First-principles data

| Compound | System | Functional | Shortest Br-Cu bond length between adsorbate and surface [angstrom] |
|---|---|---|---|
| Br₂ on the bare copper (111) surface | coverage 1.14 per nm², reacted: split into 2 × Br (on Cu), 1 Br-Br bond opened | RPBE | 2.54 |